Computed values

formula, case, functional, remark, "defect-induced Si 2p core-level binding-energy shift without final-state effects, for an individual atom 1.3 Å from the defect centre [eV]", "defect-induced O 1s core-level binding-energy shift without final-state effects, for an individual atom 1.5 Å from the defect centre [eV]", "defect-induced O 1s core-level binding-energy shift without final-state effects, for an individual atom 1.7 Å from the defect centre [eV]", "defect-induced Si 2p core-level binding-energy shift without final-state effects, for an individual atom 2.7 Å from the defect centre [eV]", "defect-induced Si 2p core-level binding-energy shift without final-state effects, for an individual atom 2.8 Å from the defect centre [eV]", "defect-induced Si 2p core-level binding-energy shift without final-state effects, for an individual atom 2.9 Å from the defect centre [eV]"
model 2 of the SiO2/Si(001) interface, "regular Si-Si bond with added 2 F (charge 0; 1.1 Å into the Si from the interface; nearest its centre are Si at 1.3 Å, O at 1.5 Å and F at 1.5 Å) in a stack", PBEsol on HSE06 geometries, atoms' shifts narrowly missed their lab check; one small model of the interface, 0.39, -0.09, 0.05, 0.45, 0.09, 0.11